Formula; Space group; System; Functional; Remark; Result
IrTl₂Na₂O₆; C2/m, no. 12; -; r2SCAN; -; "field gradient Vzz (Ir) 13.9 ×10²¹ V/m²; field gradient's asymmetry (Ir) 0.37; quadrupole coupling size (Ir) 274 MHz; highest NQR line (Ir) 140 MHz"
VBiCa₂O₆; Cmc2₁, no. 36; lead dopant on a bismuth site, in the growth that favours it most; r2SCAN with HSE06 band edges; -; formation energy with Fermi level at valence band top (charge +1) -0.12 eV
Ir₂Ho₅; C2/c, no. 15; -; r2SCAN; -; "field gradient Vzz (Ir) 21.3 ×10²¹ V/m²; field gradient's asymmetry (Ir) 0.39; quadrupole coupling size (Ir) 421 MHz; highest NQR line (Ir) 216 MHz"
Cu₂YCeO₂Se₂; P4mm, no. 99; -; r2SCAN; -; "mean Bader basin volume (Ce) 18.3 Å³; mean Bader basin volume (Y) 13.8 Å³; mean Bader basin volume (Cu) 13.4 Å³; mean Bader basin volume (O) 12.7 Å³; mean Bader basin volume (Se) 26.0 Å³"
α-PbO2; Pbcn; -; HSE06+SOC; -; "undoped conductivity over relaxation time (c, 300 K) 0.028 ×10¹⁸ per Ω m s; undoped conductivity over relaxation time (c, 600 K) 0.80 ×10¹⁸ per Ω m s; undoped conductivity over relaxation time (c, 900 K) 3.0 ×10¹⁸ per Ω m s"
PbRaSi₂O₆; Cmcm, no. 63; at 300 K; r2SCAN; -; frequency below which heat is carried (50%) 57 cm-1
SrIrF6; R-3; -; r2SCAN; -; "field gradient Vzz (Ir) 46.2 ×10²¹ V/m²; field gradient's asymmetry (Ir) 0.00"
Ag5AuF8; I-4; -; r2SCAN; -; "rms displacement along one axis at 298 K (Ag) 0.174 Å; rms displacement along one axis at 298 K (Au) 0.126 Å; rms displacement along one axis at 298 K (F) 0.168 Å"
W₂CuBiO₈; P1̄, no. 2; tin dopant on a bismuth site, in the growth that favours it most; r2SCAN with HSE06 band edges; -; formation energy with Fermi level at valence band top (charge +1) 0.20 eV
stannite SnHgCu₂Te₄; -; tin antisite on the copper site; HSE06; further charges may be stable; "transition level above valence band (+1/0) 0.39 eV; transition level below conduction band (+1/0) 0.00 eV"
scheelite-type yttrium vanadate; I4₁/a, no. 88; thulium dopant on an yttrium site, in the growth that favours it most; r2SCAN with HSE06 band edges; -; formation energy with Fermi level in mid gap 0.25 eV
Hg₅Te₄Se; R3m, no. 160; p-type conduction; HSE06+SOC; -; "highest power factor over relaxation time (with a coefficient of at least 100 microvolt per K, 300 K) 1.7 ×10¹⁰ W/(m K² s); highest power factor over relaxation time (with a coefficient of at least 100 microvolt per K, 600 K) 8.8 ×10¹⁰ W/(m K² s)"
RbCaF₃ (100) [Pm3̄m] deposited on Bi₁₂GeO₂₀ (100) [I23]; -; -; r2SCAN+rVV10; -; "work of separation 0.57 J/m²; interface dipole 0.07 eV"
NbAs (001) [I4₁md] deposited on BAs (110) [F4̄3m]; -; -; r2SCAN+rVV10; this method failed a lab check: work of separation; work of separation 1.40 J/m²
BaV₂O₆·H₂O; P2₁2₁2₁, no. 19; on the r2SCAN structure; G0W0 from PBE; -; calculated least direct gap 5.41 eV
MnCr₂C; Cmcm, no. 63; -; r2SCAN+SOC; -; "magnetic anisotropy constant 0.093 MJ/m³; magnetic anisotropy energy 0.0079 meV per magnetic atom"
bixbyite indium sesquioxide; -; interstitial potassium atom, in the growth that favours it most; r2SCAN with HSE06 band edges; -; formation energy with Fermi level in mid gap 2.44 eV
Pd₂BaS₄; P2₁/m, no. 11; -; HSE06+SOC; -; undoped Seebeck coefficient with scattering by density of states (900 K) -941 μV/K
KPO3NH3; P21/c; at 300 K; r2SCAN; -; lattice thermal conductivity (c) 1.7 W/(m K)
antifluorite Mg2Ge; Fm-3m; N on Ge's site; DD-RSH-CAM; further charges may be stable; "transition level above valence band (+1/0) 0.40 eV; transition level below conduction band (+1/0) 0.09 eV"
CrMn₃O₈; R3̄m, no. 166; -; r2SCAN+SOC; -; "magnetic anisotropy constant 0.14 MJ/m³; magnetic anisotropy energy 0.027 meV per magnetic atom"
GaRh₂Fe₄Si; P4̄m2, no. 115; -; r2SCAN+SOC; -; "magnetic anisotropy constant 0.13 MJ/m³; magnetic anisotropy energy 0.020 meV per magnetic atom; magnetic anisotropy field 0.26 T; magnetic hardness parameter 0.32; bound on the energy product 207 kJ/m³"
Sr2IrO5; Pnma; -; r2SCAN+SOC; -; "magnetic anisotropy constant 1.18 MJ/m³; magnetic anisotropy energy 0.79 meV per magnetic atom"
CuAu-ordered AlGaN₂; P4̄m2, no. 115; nitrogen interstitial; r2SCAN with HSE06 band edges; further charges may be stable; "transition level above valence band (+3/+2) 0.05 eV; transition level below conduction band (+3/+2) 4.11 eV"